Calculated properties

compound & case & method & carbon 1s ionisation energy referred to the vacuum level and calibrated against one measured line [eV] & C 1s binding energy shift relative to C bonded to 4 H in gas-phase CH$_4$ [eV] & ΔBE_initial(C 1s) vs. C bonded to 4 H in CH$_4$(g) [eV] & final-state term of ΔBE(C 1s) vs. gas-phase CH$_4$ (reference C bonded to 4 H) [eV] \\
\hline
gaseous octafluorocyclobutane (C4F8) & C atom (bonded to 2 F and 2 C; one of 4 alike), isolated-molecule calculation & r2SCAN ΔSCF on r2SCAN+rVV10 geometries & 297.10 & 6.26 & 6.83 & -0.57 \\